First-principles data

When the reaction NiCl2* → NiCl* + Cl* on Ni/Si-terminated NiSi(111) precovered with 5.2 I per nm² (1.16 nm² cell) is calculated with rev-vdW-DF2 (remark: this method puts whole depositions too far uphill; the layer rearranges into a higher form than its reference, and a lower one may exist; it may split as it lands), the reaction energy (each species adsorbed separately) is -0.61 eV.
We ran optB88-vdW//rev-vdW-DF2 on elimination of one CH3CH(CH2)CH3 ligand from surface-bound Al(CH3CH(CH2)CH3)2(cyclopentadienyl), leaving Al(CH3CH(CH2)CH3)(cyclopentadienyl)* and CH3CH(CH2)CH3* on the Al-terminated (10-11) face of Ni2Al3 (remark: this method puts whole depositions too far uphill; an adsorbate's ring lies on the surface, and has nearly left its metal) and found that its reaction energy (each species adsorbed separately) is -0.30 eV.